First-principles data

We ran hybrid DFT (HSE06) on Ni2AgCuIn2 (P-6m2) and found that its calculated energy gap is 0.0 eV.
We ran M06 on NaAgCdSeS (P3m1) (uniaxial [1-100] strain of -1.5%) and found that its calculated energy gap is 1.5 eV.